Task: estimate the r2SCAN meta-GGA result for Zn₃Au₂La in P6/mmm, no. 191.
Answer: density 10.52 g/cm³, energy above competing phases 4 meV/atom, cohesive energy 3.06 eV/atom and states at Fermi level 0.52 per eV per atom

Q: What does HSE06 hybrid DFT give for Na₆Be₃B₄O₁₂ in R3c, no. 161?
A: The calculated band gap is 4.88 eV.

Q: What does G₀W₀@r2SCAN give for MgCu4Sb2 in P4/mmm?
A: The lifetime of electrons at 2 eV by G0W0 is 11.9 fs, the inelastic mean free path of electrons at 2 eV by G0W0 is 10.4 nm, the inelastic mean free path of electrons at 5 eV by G0W0 is 3.2 nm, the lifetime of holes at 2 eV by G0W0 is 12.0 fs and the inelastic mean free path of holes at 2 eV by G0W0 is 7.1 nm.

Task: estimate the r2SCAN meta-GGA result for Nb2N in Pbcn (spin-orbit: if heavy).
Answer: resistivity at 300 K of a square wire 8 nm wide in r2SCAN, with any correction for spin-orbit coupling 32.8 μΩ cm

Task: estimate the r2SCAN meta-GGA result for a (010)-oriented surface of copper aluminum disulfide (CuAlS₂) in Pna2₁, no. 33.
Answer: surface energy 0.60 J/m2

Task: estimate the phonons at Γ and the response to a field (r2SCAN+rVV10) result for arsenic triselenide (As₂Se₃) in C2/m, no. 12.
Answer: static permittivity, as AMSET was given it 62.1 and polar phonon's effective energy 20 meV

Q: What does HSE06 hybrid DFT give for β-HfB₂O₅ (temperature: 300)?
A: The lattice thermal conductivity in its best direction at 300 K by the Boltzmann equation in HSE06 is 15.68 W/(m K), the mean lattice thermal conductivity with one isotope of each element at 300 K by the Boltzmann equation in HSE06 is 13.15 W/(m K), the share of the heat-carrying phonons' scattering that is by four-phonon collisions at 300 K by the Boltzmann equation in HSE06 is 2.0 %, the free path beyond which half of the heat is carried at 300 K by the Boltzmann equation in HSE06 is 126.6 nm, the lattice thermal conductivity along a at 300 K by the Boltzmann equation in HSE06 is 13.78 W/(m K) and the lattice thermal conductivity along b at 300 K by the Boltzmann equation in HSE06 is 11.80 W/(m K).

Task: estimate the r2SCAN meta-GGA result for a (110)-oriented surface of PtCaSi in P2₁3, no. 198.
Answer: work function 2.92 eV

Q: What does DFT (PBEsol) give for Al₁₄Zn₃Ta₂Ge in R3̄m, no. 166 (wavelength: 633, thickness: 10)?
A: The least plasma energy over polarisations is 3.00 eV, the ratio of the second-greatest to the greatest of the three principal plasma energies is 1, the reflectance at 633 nm is 85 %, the plasmonic quality −ε1/ε2 at 633 nm is 1.53, the lightness L* is 93 and the redness a* is 0.00.

Q: What does r2SCAN meta-GGA give for a (101̄0)-oriented surface of In₃Ti₅ in P6₃/mcm, no. 193?
A: The work function is 4.20 eV.

Q: What does r2SCAN meta-GGA give for Be₂CoFe in I4/mmm, no. 139?
A: The energy of formation is -0.10 eV/atom.

Task: estimate the r2SCAN meta-GGA result for AlSi2As in R3m.
Answer: energy of formation -0.28 eV/atom

Task: estimate the r2SCAN, quasi-harmonic to first order result for Cd₂Mg₄YbDy in P4̄m2, no. 115.
Answer: mean linear thermal expansion at 300 K by r2SCAN 19.0 10⁻⁶/K, mean Grüneisen parameter at 300 K by r2SCAN 1.51 and thermal pressure coefficient at 300 K by r2SCAN 2.59 MPa/K

Q: What does r2SCAN, from the Fermi surface give for ordered Hf₀.₂₅Ti₀.₇₅ in P6₃/mmc, no. 194?
A: The mean plasma frequency is 3.60 eV.

Q: What does r2SCAN+rVV10 give for AgCuCdAlSe4 in I-4?
A: The volume is 24.1 Å³/atom.

Task: estimate the strained cells' levels (r2SCAN, without spin-orbit coupling) result for PbTlLiO₄ in Imma, no. 74.
Answer: electrons' deformation potential 2.1 eV